DFT results

Task: estimate the rev-vdW-DF2 result for LaTeCl (P4/nmm).
Answer: mass density 5.94 g/cc and energy above the convex hull of competing phases -21 meV atom⁻¹